At the DFT (PBEsol) level, wurtzite BeO shows a lattice constant a of 2.696 Å, a lattice constant c of 4.378 Å, a density of 3.014 g/cm³, a mean distance to the nearest neighbour of 1.646 Å and a shortest distance from Be to another atom of 1.646 Å. In the lab, it shows a = 2.7, c = 4.38 Å (wurtzite) and a density of 3.017 g/cm³ (bromellite, single crystal, natural crystals, about 98% BeO). At the DFT (PBEsol) level, rhombohedral GeTe (at 1.5 GPa) shows a lattice constant a of 4.131 Å, a lattice constant c of 10.30 Å, a density of 6.550 g/cm³, a mean distance to the nearest neighbour of 2.825 Å, a shortest distance from Ge to its first shell of neighbours of 2.825 Å and a longest distance from Ge to its first shell of neighbours of 3.063 Å. Measurements on GeTe (rhombohedral, low-temperature, R3m) at ambient pressure find a density of 6.29 g/cm³ (x-ray density). Measurements on GeTe (rhombohedrally distorted NaCl type, R3m) at ambient pressure find a = 4.19, c = 10.6 Å.